compound & case & method & remark & result \\
\hline
gas-phase protolysis Pt(acac)2 + H2O2 → Pt(acac)(OOH) + Hacac & Hacac: acetylacetone (enol), acac: acetylacetonate & ωB97M-V//ωB97X-D3(BJ) & - & Eckart transmission coefficient for the highest-energy transition state at 100 °C 1; Eckart transmission coefficient for the highest-energy transition state at 200 °C 1; Eckart transmission coefficient for the highest-energy transition state at 300 °C 1; Eckart transmission coefficient for the highest-energy transition state at 400 °C 1 \\
V_Ge near the Al₂O₃/Ge(001) interface & 4.7 Å inside the Ge at interface 1, the upper (001) face against Al₂O₃, a site bonded to 4 Ge, Fermi level at Ge VBM, with Ge as reservoir & HISS & one site in one model; includes a wider rearrangement of the stack; not converged with the cell's size; not checked against measurements & formation energy (q = -4) 5.67 eV \\
surface-hydroxylated m-ZrO₂(001) (7.5 OH_br/nm²) & C atom (in C5H7O2; bonded to 3 H and C; one of 2 alike) of reacted acetylacetone (enol) (split into C5H7O2 (on Zr) and H (on O)), coverage = 0.93/nm2 & PBEsol ΔSCF on r2SCAN+rVV10 geometries & its lab check passed, but had no case like this; other products may be lower & C 1s binding energy (referenced to the vacuum level of the adsorbate-free surface, calibrated to one measured line) 289.76 eV \\
gaseous Hf(OMe)4(py)⁺ & doublet, cation of: tetramethoxo(pyridine)hafnium & ωB97X-D3(BJ) & - & Hirshfeld partial charge on hafnium 0.82 e; minimum q_Hirshfeld among the OMe ligands -0.17 e; maximum methoxo ligand charge (Hirshfeld) 0.27 e; Hirshfeld charge on the coordinated pyridine 0.40 e; Hirshfeld ρ_s(Hf) 0.01; lowest single-ligand methoxide spin population (Hirshfeld analysis) 0.00 \\